Simulation summary

crystal & system & method & remark & ΔH(298 K) relative to separated reactants [kJ mol⁻¹] \\
\hline
intermediate (INT) between the reactants MoOF4 + BCl3 and the addition product Mo(BCl2O)ClF4 in the gas phase & singlet, with both the old and the new bonds & PBE0-D3(BJ)//ωB97X-D3(BJ) & not checked against measurements & 34.1 \\
post-reaction complex of the ligand exchange ZrCl4 + Al(C2H5)3 → Zr(C2H5)Cl3 + Al(C2H5)2Cl in the gas phase & singlet & PBE0-D3(BJ)//ωB97X-D3(BJ) & not checked against measurements & -91.0 \\